{"formula": "Sc-substituted polar orthorhombic Hf0.5Zr0.5O2 with Sc on 6.25% of cation sites and 1.56% of the O sites vacant to compensate it", "case": "film orientation (111), -2% biaxial strain, single quasi-random Hf15Zr15Sc2O63 supercell, lowest unconstrained path located for switching 32 formula units", "xc": "DFT (r2SCAN)", "remark": "not checked against measurements", "transition-state energy for polarization switching, relative to the initial polar state [meV per formula unit]": 26.1}
{"formula": "wurtzite Al0.75Sc0.25N with In on 8.33% of the cation sites", "case": "stress-free, one quasi-random Al32Sc12In4N48 cell, lowest unconstrained path found for polarization reversal in 48 formula units", "xc": "HSE06 on r²SCAN+rVV10 geometries", "remark": "not checked against measurements", "transition-state energy for polarization switching, relative to the initial polar state [meV per formula unit]": 73.8}
{"formula": "polar orthorhombic (Pca21) HfO2 with Al on 3.12% of the cation sites and Ta on 3.12% of the cation sites", "case": "stress-free, one quasi-random Hf30AlTaO64 cell, lowest unconstrained path found for polarization reversal in 32 formula units", "xc": "r²SCAN+rVV10", "remark": "not checked against measurements", "transition-state energy for polarization switching, relative to the initial polar state [meV per formula unit]": 61.3}
{"formula": "Zn-doped wurtzite Al0.75Sc0.25N with 18.8% cation substitution and compensating N vacancies on 6.25% of N sites", "case": "zero pressure, single Al27Sc12Zn9N45 SQS realization, lowest switching path found with all atoms free to move independently, 48 f.u.", "xc": "DFT (LDA)", "remark": "not checked against measurements", "transition-state energy for polarization switching, relative to the initial polar state [meV per formula unit]": 42.5}
{"formula": "polar orthorhombic (Pca21) HfO2 with Ce on 6.25% of the cation sites", "case": "film orientation (111), biaxial strain -1%, one Hf30Ce2O64 SQS, switching path: uniform, via tetragonal", "xc": "DFT (LDA)", "remark": "not checked against measurements", "transition-state energy for polarization switching, relative to the initial polar state [meV per formula unit]": 65.8, "ΔE between final and initial polarization states, E_final − E_initial, with dopants kept on their original sites [meV per formula unit]": 6.0, "P_sp (half the switching charge along c) [μC/cm2]": 55.9}
{"formula": "polar orthorhombic (Pca21) Hf0.5Zr0.5O2 with Ce on 6.25% of the cation sites", "case": "stress-free, one quasi-random Hf15Zr15Ce2O64 cell, lowest unconstrained path found for polarization reversal in 32 formula units", "xc": "HSE06 on r²SCAN+rVV10 geometries", "remark": "not checked against measurements; its saddle is one of uniform reversal", "transition-state energy for polarization switching, relative to the initial polar state [meV per formula unit]": 47.3}
{"formula": "Ga-substituted polar orthorhombic Hf0.5Zr0.5O2 with Ga on 6.25% of cation sites and 1.56% of the O sites vacant to compensate it", "case": "(111) thin film, in-plane biaxial strain -1%, one Hf15Zr15Ga2O63 quasirandom supercell, homogeneous ferroelectric switching along the polar/spacer layer-exchange path", "xc": "r²SCAN+rVV10", "remark": "not checked against measurements", "transition-state energy for polarization switching, relative to the initial polar state [meV per formula unit]": 34.7, "ΔE between final and initial polarization states, E_final − E_initial, with dopants kept on their original sites [meV per formula unit]": 18.0, "P_sp (half the switching charge along c) [μC/cm2]": 44.1, "spontaneous polarization P_s perpendicular to the film plane [μC/cm2]": 26.1}
{"formula": "polar orthorhombic (Pca21) ZrO2 with Ti on 6.25% of the cation sites", "case": "(001) film at -1% biaxial strain, one quasi-random Zr30Ti2O64 cell, lowest unconstrained path found for polarization reversal in 32 formula units", "xc": "DFT-PBEsol", "remark": "not checked against measurements; the path passes a structure below both polar states", "transition-state energy for polarization switching, relative to the initial polar state [meV per formula unit]": 28.8}
{"formula": "wurtzite AlN with Zn on 16.7% of the cation sites and Ta on 8.33% of the cation sites", "case": "stress-free, one quasi-random Al36Zn8Ta4N48 cell, lowest unconstrained path found for polarization reversal in 48 formula units", "xc": "HSE06 on r²SCAN+rVV10 geometries", "remark": "not checked against measurements", "transition-state energy for polarization switching, relative to the initial polar state [meV per formula unit]": 77.8}
{"formula": "polar orthorhombic (Pca21) Hf0.5Zr0.5O2 with Y on 6.25% of the cation sites, Ce on 3.12% of the cation sites and compensating vacancies on 1.56% of the O sites", "case": "stress-free, one quasi-random Zr15Hf14Y2CeO63 cell, lowest unconstrained path found for polarization reversal in 32 formula units", "xc": "DFT-PBEsol", "remark": "not checked against measurements", "transition-state energy for polarization switching, relative to the initial polar state [meV per formula unit]": 33.4}
{"formula": "polar orthorhombic (Pca21) ZrO2 with Sr on 3.12% of the cation sites and compensating vacancies on 1.56% of the O sites", "case": "(001) film at -2% biaxial strain, one quasi-random Zr31SrO63 cell, lowest unconstrained path found for polarization reversal in 32 formula units", "xc": "r²SCAN+rVV10", "remark": "not checked against measurements; the path passes a structure below both polar states", "transition-state energy for polarization switching, relative to the initial polar state [meV per formula unit]": 25.3}
{"formula": "Sc-doped wurtzite AlN with Sc on 25% of cation sites", "case": "film orientation (0001), +2% biaxial strain, single quasi-random Al36Sc12N48 supercell, lowest unconstrained path located for switching 48 formula units", "xc": "DFT-PBEsol", "remark": "not checked against measurements", "transition-state energy for polarization switching, relative to the initial polar state [meV per formula unit]": 60.0}
{"formula": "polar orthorhombic (Pca21) Hf0.5Zr0.5O2 with Y on 6.25% of the cation sites, Ti on 3.12% of the cation sites and compensating vacancies on 1.56% of the O sites", "case": "stress-free, one quasi-random Zr15Hf14Y2TiO63 cell, lowest unconstrained path found for polarization reversal in 32 formula units", "xc": "r²SCAN+rVV10", "remark": "not checked against measurements", "transition-state energy for polarization switching, relative to the initial polar state [meV per formula unit]": 26.6}
{"formula": "Al-substituted polar orthorhombic HfO2 with Al on 6.25% of cation sites and 1.56% of the O sites vacant to compensate it", "case": "(111) thin film, in-plane biaxial strain -1%, one Hf30Al2O63 quasirandom supercell, homogeneous ferroelectric switching along the Pbcm path in which O²⁻ penetrates the cation planes", "xc": "HSE06 on r²SCAN+rVV10 geometries", "remark": "not checked against measurements", "transition-state energy for polarization switching, relative to the initial polar state [meV per formula unit]": 172.8}
{"formula": "polar orthorhombic (space group No. 29) ZrO2 co-substituted with Y (3.12% of cation sites) and Ga (3.12% of cation sites) plus compensating O-site vacancies (1.56% of O sites)", "case": "unstressed, a single quasi-random Zr30YGaO63 supercell, uniform P reversal in which polar and spacer layers trade places", "xc": "r²SCAN+rVV10", "remark": "not checked against measurements", "transition-state energy for polarization switching, relative to the initial polar state [meV per formula unit]": 28.8, "ΔE between final and initial polarization states, E_final − E_initial, with dopants kept on their original sites [meV per formula unit]": 13.1, "P_sp (half the switching charge along c) [μC/cm2]": 47.4}
{"formula": "polar o-phase of Hf0.25Zr0.75O2 (Pca2₁)", "case": "fully relaxed, one Zr24Hf8O64 SQS, uniform switching through the tetragonal P4_2/nmc structure", "xc": "HSE06 on r²SCAN+rVV10 geometries", "remark": "not checked against measurements", "transition-state energy for polarization switching, relative to the initial polar state [meV per formula unit]": 49.8}
{"formula": "polar orthorhombic (Pca21) Hf0.5Zr0.5O2 with Y on 6.25% of the cation sites and compensating vacancies on 1.56% of the O sites", "case": "(111) film at 0% biaxial strain, one quasi-random Hf15Zr15Y2O63 cell, uniform polarization reversal through the tetragonal structure", "xc": "HSE06 on r²SCAN+rVV10 geometries", "remark": "not checked against measurements", "transition-state energy for polarization switching, relative to the initial polar state [meV per formula unit]": 46.9}
{"formula": "wurtzite Al0.67Sc0.33N with B on 8.33% of the cation sites", "case": "(0001) film at -2% biaxial strain, one quasi-random Al28Sc16B4N48 cell, lowest unconstrained path found for polarization reversal in 48 formula units", "xc": "r²SCAN+rVV10", "remark": "not checked against measurements", "transition-state energy for polarization switching, relative to the initial polar state [meV per formula unit]": 49.9}
{"formula": "polar orthorhombic (Pca21) HfO2 with Ti on 6.25% of the cation sites", "case": "stress-free, one quasi-random Hf30Ti2O64 cell, lowest unconstrained path found for polarization reversal in 32 formula units", "xc": "r²SCAN+rVV10", "remark": "not checked against measurements", "transition-state energy for polarization switching, relative to the initial polar state [meV per formula unit]": 58.1}
{"formula": "La,Ta-codoped polar orthorhombic Hf0.5Zr0.5O2 (Pca2₁) with 12.5% La and 12.5% Ta on the cation sites", "case": "zero external stress, single Hf12Zr12La4Ta4O64 SQS cell, concerted ferroelectric switching by O migration across the cation layers via Pbcm", "xc": "r²SCAN+rVV10", "remark": "not checked against measurements; the polar phase is strongly distorted", "transition-state energy for polarization switching, relative to the initial polar state [meV per formula unit]": 125.9, "ΔE between final and initial polarization states, E_final − E_initial, with dopants kept on their original sites [meV per formula unit]": 5.3, "P_sp (half the switching charge along c) [μC/cm2]": 77.0}
{"formula": "polar orthorhombic (Pca21) HfO2 with Ta on 3.12% of the cation sites and N on 1.56% of the anion sites", "case": "stress-free, one quasi-random Hf31TaO63N cell, uniform polarization reversal with oxygen crossing the cation planes, through Pbcm", "xc": "DFT (LDA)", "remark": "not checked against measurements", "transition-state energy for polarization switching, relative to the initial polar state [meV per formula unit]": 156.3, "ΔE between final and initial polarization states, E_final − E_initial, with dopants kept on their original sites [meV per formula unit]": 2.4, "P_sp (half the switching charge along c) [μC/cm2]": 67.3}
{"formula": "polar orthorhombic (space group No. 29) Hf0.5Zr0.5O2 co-substituted with Al (3.12% of cation sites) and Ga (3.12% of cation sites) plus compensating O-site vacancies (1.56% of O sites)", "case": "unstressed, a single quasi-random Hf15Zr15AlGaO63 supercell, uniform P reversal in which polar and spacer layers trade places", "xc": "DFT-PBEsol", "remark": "not checked against measurements", "transition-state energy for polarization switching, relative to the initial polar state [meV per formula unit]": 43.9, "ΔE between final and initial polarization states, E_final − E_initial, with dopants kept on their original sites [meV per formula unit]": 23.6, "P_sp (half the switching charge along c) [μC/cm2]": 45.8}
{"formula": "Gd-doped wurtzite GaN with Gd on 16.7% of cation sites", "case": "film orientation (0001), 0% biaxial strain, single quasi-random Ga40Gd8N48 supercell, lowest unconstrained path located for switching 48 formula units", "xc": "DFT-PBEsol", "remark": "not checked against measurements", "transition-state energy for polarization switching, relative to the initial polar state [meV per formula unit]": 88.1}
{"formula": "polar orthorhombic (Pca21) HfO2 with Cd on 9.38% of the cation sites and compensating vacancies on 4.69% of the O sites", "case": "stress-free, one quasi-random Hf29Cd3O61 cell, uniform polarization reversal with oxygen crossing the cation planes, through Pbcm", "xc": "HSE06 on r²SCAN+rVV10 geometries", "remark": "not checked against measurements; includes an atom's hop to another site", "transition-state energy for polarization switching, relative to the initial polar state [meV per formula unit]": 197.5}